Calculated properties

At the r2SCAN level, Ga6Zn2Ca [P4/mmm, No. 123] shows a formation energy of -0.1 eV per atom.
At the r2SCAN level, NbRh2Zn [I4/mmm] shows an elastic constant (C11) of 285 GPa, an elastic constant (C12) of 184 GPa, an elastic constant (C13) of 199 GPa, an elastic constant (C33) of 307 GPa, an elastic constant (C44) of 108 GPa and an elastic constant (C66) of 143 GPa.
According to r2SCAN, Zn4Ca [Cmcm, No. 63] has an interband ε2 (3 eV) of 6.1 and an interband ε2 (5 eV) of 4.5.
At the r2SCAN level, Cu2Pt2La3Si4 [Immm, No. 71] shows an interband ε2 (3 eV) of 9.5 and an interband ε2 (5 eV) of 8.2.